DFT results

cubic indium antimonide InSb (F-43m), coherent twin boundary with (111) as the twin plane, ortho-twin, ε_⊥ = −3%, work term at constant σ_⊥ included
functional: LDA on r2SCAN geometries
remark: not checked against measurements
fault energy per unit area: 22.4 mJ/m²

BN (F-43m), intrinsic stacking fault on (111), with 2×10²⁰ free holes per cm³
functional: HSE06 on r2SCAN geometries
remark: not checked against measurements
fault energy per unit area: 207 mJ/m²

cubic Au (Fm-3m), coherent twin boundary with (111) as the twin plane, ε_zz = −3% (z ∥ plane normal), enthalpy at the corresponding fixed σ_zz
functional: RPBE on r2SCAN geometries
remark: not checked against measurements
fault energy per unit area: 30.3 mJ/m²

CdTe (F-43m), coherent twin boundary on (111), a rotation twin, with 2×10²⁰ free electrons per cm³
functional: DFT (r2SCAN)
remark: not checked against measurements
fault energy per unit area: 5.4 mJ/m²

ISF on (111) in a chemically disordered fcc Ag0.75Pd0.25 alloy, no solute enrichment or depletion
functional: RPBE on r2SCAN geometries
remark: the same calculation in r2SCAN missed its lab check
γ_SF: 22.5 mJ/m²

cubic Ir (Fm-3m), coherent twin boundary with (111) as the twin plane
functional: LDA on r2SCAN geometries
remark: not checked against measurements
fault energy per unit area: 187 mJ/m²

hexagonal zinc oxide ZnO (P63mc), cubic stacking band of 4 layers on (0001), both interfaces combined
functional: LDA on r2SCAN geometries
remark: not checked against measurements
fault energy per unit area: 103 mJ/m²

hexagonal gallium nitride GaN (P63mc), (0001) I1 intrinsic stacking fault, normal strain of +3% across the plane (positive = tensile), σ_⊥ held at the resulting value and its work included
functional: PBEsol on r2SCAN geometries
remark: not checked against measurements
fault energy per unit area: 16.9 mJ/m²

hexagonal Ti (P63/mmc), (0001) I1 intrinsic stacking fault, normal strain of +3% across the plane (positive = tensile), σ_⊥ held at the resulting value and its work included
functional: PBEsol on r2SCAN geometries
remark: not checked against measurements
fault energy per unit area: 161 mJ/m²

cubic Ni-Al compound NiAl (Pm-3m), anti-phase boundary on the (110) plane, R = 1/2[1-11], after in-plane translation from the ideal configuration, out-of-plane strain ε = −3%, incl. work against the corresponding constant stress
functional: DFT (r2SCAN)
remark: this method missed its lab check
fault energy per unit area: 640 mJ/m²

ZnSe (F-43m), shifted antiphase boundary on (110), after sliding sideways from the ideal structure
functional: DFT (r2SCAN)
remark: not checked against measurements
fault energy per unit area: 440 mJ/m²

cubic aluminum antimonide AlSb (F-43m), intrinsic stacking fault (ISF) on (111), 2% in-plane biaxial tension (strain)
functional: HSE06 on r2SCAN geometries
remark: not checked against measurements
fault energy per unit area: 37.1 mJ/m²

cubic Al-Sc compound Al3Sc (Pm-3m), coherent twin boundary with (111) as the twin plane, normal strain of +3% across the plane (positive = tensile), σ_⊥ held at the resulting value and its work included
functional: PBEsol on r2SCAN geometries
remark: not checked against measurements
fault energy per unit area: 98.1 mJ/m²

hexagonal Zn (P63/mmc), cubic stacking band of 4 layers on (0001), both interfaces combined
functional: LDA on r2SCAN geometries
remark: not checked against measurements
fault energy per unit area: 265 mJ/m²

cubic Ru-Al compound RuAl (Pm-3m), anti-phase boundary on the (112) plane, displacement vector 1/2[11-1], after lateral displacement from the ideal structure
functional: DFT (r2SCAN)
remark: this method missed its lab check
fault energy per unit area: 942 mJ/m²

GaAs (F-43m), coherent twin boundary on (111), a rotation twin, under 3% compressive strain along the plane's normal, counting the work against that constant stress
functional: LDA on r2SCAN geometries
remark: not checked against measurements
fault energy per unit area: 32.2 mJ/m²

Rh (Fm-3m), intrinsic stacking fault on (111), under 3% compressive strain along the plane's normal, counting the work against that constant stress
functional: LDA on r2SCAN geometries
remark: not checked against measurements
fault energy per unit area: 228 mJ/m²

cubic indium arsenide InAs (F-43m), coherent twin boundary with (111) as the twin plane, rotation twin, n = 2×10²⁰ cm⁻³
functional: HSE06 on r2SCAN geometries
remark: not checked against measurements; the cell has little or no gap
fault energy per unit area: 14.2 mJ/m²

cubic gallium phosphide GaP (F-43m), coherent twin boundary with (111) as the twin plane, ortho-twin, ε_⊥ = −3%, work term at constant σ_⊥ included
functional: LDA on r2SCAN geometries
remark: not checked against measurements
fault energy per unit area: 27.0 mJ/m²

Y (P63/mmc), I2 stacking fault on (0001)
functional: LDA on r2SCAN geometries
remark: not checked against measurements
fault energy per unit area: 27.1 mJ/m²

cubic Co-Al compound CoAl (Pm-3m), anti-phase boundary on the (110) plane, nominal translation 1/2[1-11], laterally offset from the ideal structure, under equibiaxial in-plane compressive strain of 2%
functional: RPBE on r2SCAN geometries
remark: the same calculation in r2SCAN missed its lab check
fault energy per unit area: 962 mJ/m²

I2 stacking fault on (0001) in a random wurtzite Al0.5In0.5N alloy, no solute enrichment or depletion
functional: PBEsol on r2SCAN geometries
remark: the same calculation in r2SCAN missed its lab check; one plane may not have kept its fault
γ_SF: 76.1 mJ/m²

CdS (P63mc), I1 stacking fault on (0001), under 2% compressive biaxial strain in the plane
functional: DFT (r2SCAN)
remark: not checked against measurements
fault energy per unit area: 4.3 mJ/m²

Zr (P63/mmc), I1 stacking fault on (0001), under 3% compressive strain along the plane's normal, counting the work against that constant stress
functional: LDA on r2SCAN geometries
remark: not checked against measurements
fault energy per unit area: 153 mJ/m²